When a pair made of Ag replacing Zn and Sn replacing Zn (Ag$_\text{Zn}$–Sn$_\text{Zn}$) in B4 ZnO (charge +2, spin 1/2, about C1 symmetry, nucleus: Sn with 5 O at 1.96 to 2.15 Å, part of the defect, 3.24 Å from the atom with the most spin) is calculated with DD-PBE0 on HSE06 geometries (remark: the isotropic part lacks core polarization), the isotropic ¹¹⁹Sn hyperfine coupling a is 26.7 MHz and the axial ¹¹⁹Sn hyperfine coupling b (A∥ = a + 2b) is 0.58 MHz.
We ran ωB97M-V/C-PCM//B3LYP-D4 on HF-induced splitting of Ti(OH)$_{3}$-OTi(OH)$_{3}$ (TiO$_{2}$ model cluster) at its Ti–O bond under aqueous conditions (no further explicit waters, etchant at 1 mol/L, a path on which the metal first binds the new group) (remark: this method missed its lab check; the metal has fewer neighbors than in many solids, so may react far more easily than its film; the metal may hold too few waters; ωB97M-V's barriers on metals are below measured ones; forms with a further bridge, which can be much lower, were left out) and found that its Gibbs energy barrier at 25 °C (largest rise from the reactants or any minimum reached first) is 85.8 kJ/mol and its log10 of the Eyring rate per bond in s⁻¹ (25 °C, 1 mol/L of etchant) is -2.2.
When the bond-breaking step HCOOH* → COOH* + hydrogen adatom on ruthenium (10$\bar{1}$5) with a preadsorbed CO density of 8.9 nm⁻² (1.35 nm² cell) is calculated with rev-vdW-DF2 (remark: not checked against measurements; the layer rearranges into a higher form than its reference, and a lower one may exist; the search may have missed a lower arrangement of the layer), the reaction energy (each species adsorbed separately) is -0.07 eV.
We ran harmonic transition-state theory on rev-vdW-DF2 on CH$_{3}$OH* → CH$_{2}$OH* + H* on Mo(321) already carrying 7.2 × 10¹⁴ Cl adatoms/cm² (1.11 nm² cell) (remark: this method missed its lab check on clean surfaces' barriers) and found that its log10 of the forward rate constant in s⁻¹ (200 °C) is 0.2, its log10 of the forward rate constant in s⁻¹ (300 °C) is 2.4, its log10 of the forward rate constant in s⁻¹ (400 °C) is 4.0, its log10 of the backward rate constant in s⁻¹ (300 °C, per site at unit coverages) is 2.5 and its log10 of the reaction probability per collision from the gas (300 °C, if the layer doesn't block it) is -6.5.
When an In atom (bonded to 5 O; 3.57 Å from the defect) at an O vacancy holding one H (charge -1; as H on metal; the missing O was bonded to 3 In and 1 Zn; nearest metals In at 2.1 Å, Zn at 2.3 Å, In at 2.4 Å, In at 2.4 Å and In at 3.1 Å) in a-InGaZnO (In:Ga:Zn = 1:3:6) is calculated with HSE06 on r2SCAN geometries (remark: such values missed their lab check, which had only other elements; a learned potential made the glass; it may ionize in a larger cell; metals trap two of the electrons, and in HSE06 such forms are almost never as stable as charge +1), the quadrupole coupling C_Q of ¹¹⁵In is -150 MHz.
We ran r2SCAN+rVV10 on a C atom (bonded to 3 H and C; one of 4 alike) of intact adsorbed Si(OEt)4 on bare, unpassivated (001) surface of the monoclinic polymorph of HfO$_{2}$ (coverage 0.95 per nm²) (remark: the surface is metastable, as it has a lower form; partly dissociated, with a bond stretched by over 18%; at best metastable, as a reacted form is lower) and found that its bond length C-H is 1.09 Å, its bond length C-C is 1.51 Å and its height above the adsorbate-free surface's top heavy atom is 3.2 Å.
When interstitial Cl (2.3 Å into the monoclinic ZrO2(010) from the electrode's outer plane; nearest its centre are Cl at 0.0 Å, O at 2.4 Å and Ti at 2.5 Å) in a stack of monoclinic ZrO$_{2}$(010) slab contacted on both sides by TiN(001), with a surplus of 5.5 O atoms nm⁻² is calculated with PBEsol on r2SCAN geometries (remark: atoms' shifts narrowly missed their lab check; one small model of the interface), the initial-state O 1s binding-energy shift caused by the defect (one atom 2.4 Å from the defect's centre) is -0.03 eV, the initial-state Ti 2p binding-energy shift caused by the defect (one atom 2.5 Å from the defect's centre) is 0.11 eV, the initial-state Zr 3d binding-energy shift caused by the defect (one atom 2.6 Å from the defect's centre) is 0.11 eV, the initial-state O 1s binding-energy shift caused by the defect (one atom 2.6 Å from the defect's centre) is -0.21 eV, the initial-state Zr 3d binding-energy shift caused by the defect (one atom 2.7 Å from the defect's centre) is -0.08 eV and the initial-state O 1s binding-energy shift caused by the defect (one atom 2.8 Å from the defect's centre) is -0.05 eV.
When Ga single atom + 2 V_Se (adjacent, both top layer) in free-standing 1H-WSe$_{2}$ monolayer is calculated with r2SCAN+rVV10 (remark: not checked against measurements), the barrier to pass through the sheet from where it lands (from above) is 3.44 eV and the barrier to pass through the sheet from where it lands (from below) is 2.63 eV.
We ran RPBE//rev-vdW-DF2 on H$_{2}$(a) → 2 H(a) over Rh(211) predosed with Cl to 5.6 atoms/nm² (1.07 nm² cell) (remark: not checked against measurements) and found that its reaction energy (each species adsorbed separately) is -0.44 eV.
We ran HISS on Li on Ga's site next to a vacancy of O in β-Ga2O3 (C2/m) (on the O site with 3 Ga neighbours at a mean 1.91 Å and the Ga site with 6 O neighbours at a mean 2.00 Å, net spin 1 μB at charge -1 and 0 μB at charge -2, in a metastable form at charge -2) (remark: one charge is never the lowest (negative U); one vibration describes it poorly; such values missed their lab check) and found that its Huang Rhys factor (charge -1, from the geometry of charge -2) is 73, its effective phonon energy (charge -1, along the -1/-2 configuration coordinate) is 27 meV, its Huang Rhys factor (charge -2, from the geometry of charge -1) is 54 and its effective phonon energy (charge -2, along the -1/-2 configuration coordinate) is 24 meV.
We ran GGA-PBEsol on GaN, layered hexagonal, buckling suppressed by constraint, cation-site dopants Sr (16.7%) and Sn (16.7%) (stress-free, one quasi-random Ga32Sr8Sn8N48 cell) (remark: not checked against measurements) and found that its energy relative to the wurtzite phase is 337.2 meV per formula unit.
We ran B3LYP-D4/C-PCM on HF$_{2}$⁻-induced Si–Si cleavage of Si(OH)$_{3}$-SiH$_{2}$F in water (cluster model for Si) (3 further explicit waters, etchant at 1 mol/L, associative path) (remark: this method missed its lab check) and found that its Gibbs energy rise at 25 °C (between the two points that set ωB97M-V's barrier) is 73.3 kJ/mol.